Within r2SCAN meta-GGA, the Al vacancy on Al/Y-terminated D019 Al3Y(10-10) (ideal cut, lowest-energy termination) (remark: not checked against measurements; a lower path may exist) is found to have a magnitude of the imaginary mode frequency at the saddle point for the hop across [001] of 4.6 THz.
Within r2SCAN meta-GGA, the Nb vacancy on Al-terminated D022 Al3Nb(110) (ideal cut, lowest-energy termination) (remark: not checked against measurements; a lower path may exist; may include the magnetism of the slab's underside; uses lower magnetic states in which it wasn't relaxed) is found to have a TS imaginary frequency, magnitude, [1̄10] direction of 2.1 THz.